Calculated properties

hybrid DFT (HSE06) predicts that a complex of C substituting for O and Sn substituting for Si in alpha-quartz SiO2 (charge -1, spin 1/2, about C1 symmetry, nucleus: O with 2 Si at 1.59 to 1.62 Å, 2.76 Å from the atom with the most spin) has a ¹⁷O principal hyperfine coupling constant (smallest in magnitude) of -2.98 MHz, a ¹⁷O A-tensor eigenvalue of intermediate magnitude of -3.39 MHz, a ¹⁷O A-tensor eigenvalue of largest magnitude of -7.11 MHz and an A_iso^core(¹⁷O) of 0.68 MHz.

hybrid DFT (HSE06) predicts that Ta substituting for Hf in monoclinic HfO2 (charge -1, spin 1, about C1 symmetry, nucleus: O with 3 Hf at 2.13 to 2.23 Å and 1 Ta at 2.21 Å, 2.21 Å from the atom with the most spin) has a ¹⁷O principal hyperfine coupling constant (smallest in magnitude) of -2.20 MHz, a ¹⁷O A-tensor eigenvalue of intermediate magnitude of 2.33 MHz, a ¹⁷O A-tensor eigenvalue of largest magnitude of 5.76 MHz and an A_iso^core(¹⁷O) of 1.31 MHz.